Calculated properties

According to HSE06, P on Se's site in wurtzite CdSe (P63mc) has a minimum P–Se interatomic distance in charge state +3 of 2.32 Å, a Δr(P) from the lattice site, q = +3 of 2.32 Å, a minimum P–Se interatomic distance in charge state +1 of 2.35 Å, a Δr(P) from the lattice site, q = +1 of 0.98 Å, a minimum P–Cd interatomic distance in charge state 0 of 2.51 Å and a Δr(P) from the lattice site, q = 0 of 0.06 Å.

At the HSE06 level, a phosphorus-for-germanium substitution (PGe) in orthorhombic GeSe shows a minimum P–Se interatomic distance in charge state +1 of 2.28 Å, a Δr(P) from the lattice site, q = +1 of 0.41 Å, a minimum P–Se interatomic distance in charge state -1 of 2.28 Å and a Δr(P) from the lattice site, q = -1 of 0.78 Å.

At the DD-RSH-CAM level, a phosphorus-for-antimony substitution (PSb) in orthorhombic Sb2Se3 (Pnma, orthorhombic) (substitutional on Wyckoff letter c (multiplicity 4), selenium coordination number 6, mean neighbour distance 2.95 Å) shows a minimum P–Se interatomic distance in charge state +2 of 2.27 Å, a Δr(P) from the lattice site, q = +2 of 0.91 Å, a minimum P–Se interatomic distance in charge state 0 of 2.30 Å, a Δr(P) from the lattice site, q = 0 of 0.40 Å, a minimum P–Se interatomic distance in charge state -2 of 2.29 Å and a Δr(P) from the lattice site, q = -2 of 1.32 Å.

According to r2SCAN, phosphorus in an interstitial position (P_{i}) in zinc-blende ZnSe has a minimum P–Se interatomic distance in charge state +3 of 2.33 Å, a minimum P–Se interatomic distance in charge state +2 of 2.28 Å, a minimum P–Zn interatomic distance in charge state +1 of 2.22 Å, a minimum P–Se interatomic distance in charge state 0 of 2.20 Å and a minimum P–Zn interatomic distance in charge state -1 of 2.24 Å.